With DFT (r2SCAN), we obtain for K2Mn3S4 in P2/c an electron DOS mass mde of 6.5 mₑ, an effective density of states at the conduction band edge at 300 K of 4.2e+20 cm⁻³, an energy distance to the next-lowest conduction band with the same spin orientation of 0.01 eV, a valence-band hole effective mass of 3.2 mₑ, a hole DOS effective mass of 3.9 mₑ and a Nv at 300 K of 1.9e+20 cm⁻³.
Calculations on SrYCuTe₃ in P2₁/m with r²SCAN+rVV10 yield an electron DOS mass mde of 0.82 mₑ, an effective density of states at the conduction band edge at 300 K of 1.8e+19 cm⁻³, an energy distance from the lowest conduction band to the next of 0.47 eV, a valence-band hole effective mass of 0.74 mₑ, a hole DOS effective mass of 1.9 mₑ and a Nv at 300 K of 6.6e+19 cm⁻³.